First-principles data

Task: estimate the PBE result for AlGaP2O8 in C2 (2 + 2 superlattice).
Answer: harmonic average of the effective mass of holes over crystal directions 2.946 m0

Q: What does LDA give for GaAl<sub>2</sub>PAs<sub>2</sub> in Imm2?
A: The harmonic average of the effective mass of holes over crystal directions is 0.204 m0.

Task: estimate the PBE result for HfSi<sub>2</sub>C<sub>3</sub> in P6<sub>3</sub>mc.
Answer: harmonic average of the effective mass of holes over crystal directions 0.520 m0

Task: estimate the WC result for AlBN<sub>2</sub> in P3m1.
Answer: harmonic average of the effective mass of holes over crystal directions 0.821 m0